First-principles data

Crystal; Symmetry; Case; Theory; E_surf [J/m^2]
TiNbRe2; Fm-3m; (210) surface; r2SCAN; 3.45
Y2Cu2Zn; Immm; (013) surface; r²SCAN+rVV10; 1.35
Ca2Al2Sn2O9; Pbcn; (110) surface; r2SCAN; 1.51
Co19Si8B4; C2; (11-1) surface; r2SCAN; 2.42
Ni7BeSi16; Fm-3m; (331) surface, no spin; r2SCAN; 1.23
Mg4GaAl3Cr4S16; P2/m; (10-2) surface; r2SCAN; 1.04
Tl2GeSe3; P-1; (1-10) surface; r²SCAN+rVV10; 0.24
Mg2Ru5B4; Pbam; (100) surface; r2SCAN; 2.14
Zn2GeS4; I-4; (112) surface; r2SCAN; 0.57
Ba2ZnTeO6; Fm-3m; (111) surface; PBEsol; 0.89
YbNiSb half-Heusler; -; (100) surface; r²SCAN+rVV10; 1.30
SmMn2Si2; I4/mmm; (103) surface; r2SCAN; 1.28
AuCu3-type YTl3; -; (100) surface; r2SCAN; 0.68
CoGa15Si16O48; P31m; (10-10) surface; r2SCAN; 1.38
Cu2InGaTe4; I-4; (102) surface; r²SCAN+rVV10; 0.52
Zn2TaN3; Cmc21; (100) surface; r²SCAN+rVV10; 1.34